Computed values

Compound & System & Theory & Remark & Result \\
\hline
initially clean TiN(100) with 5.6 Cl atoms added per nm² & recoil ejection of TiCl from the surface, individual trajectory after a 8.294 eV surface-normal kick toward the vacuum on TiCl as a whole, linked to the slab by 5 Ti–N bonds, its Ti located 2.25 Å below the uppermost atom, 0.71 nm² cell at 0 K & r²SCAN molecular dynamics & - & Δr$_{max}$ of the slab atoms as the ejected TiCl comes clear 0.33 Å \\
H-terminated Si(110) (one H per surface Si) after addition of 0.8 HF per nm² & recoil ejection of SiHF from the surface, 6.557 eV center-of-mass recoil of SiHF along the outward normal, with its Si atom 1.45 Å below the highest atom and 2 Si-Si bonds to the substrate, cell area 1.25 nm², T = 0 K, one trajectory & r²SCAN molecular dynamics & - & Δr$_{max}$ of the slab atoms as the ejected SiHF comes clear 0.47 Å \\
clean amorphous HfO$_2$ after replacing O with 2 F at 5.0 nm⁻² & recoil ejection of HfF5 from the surface, outward-normal kick to the whole HfF$_5$ group incl. shared ligands, 1 Hf-F and 4 F-Hf bonds to the surface, Hf 1.87 Å below the highest atom, 1.19 nm² cell, 0 K, single trajectory at 13.05 eV recoil & r²SCAN molecular dynamics & a learned potential made the glass & Δr$_{max}$ of the slab atoms as the ejected HfF$_5$ comes clear 2.49 Å \\